First-principles data

Within r2SCAN, an O atom (bonded to 2 Ga and 1 Zn; 3.09 Å from the defect) at an O vacancy holding one H (charge +1; as H on metal; the missing O was bonded to 1 In and 2 Ga; nearest metals Ga at 1.7 Å, In at 2.2 Å, Ga at 2.5 Å, Zn at 3.0 Å and Ga at 3.5 Å) in InGaZnO4 (amorphous, low density, 5.53 g/cm³) (remark: not checked against measurements; a learned potential made the glass; without the cell's charged background, about 0.2 eV higher per unit of positive charge; with the core hole its sign may differ) is found to have an initial-state O 1s binding-energy shift (relative to its element's mean in the defect-free film) of 0.25 eV and an initial-state O 1s binding-energy shift (relative to the same atom without the defect) of 0.07 eV.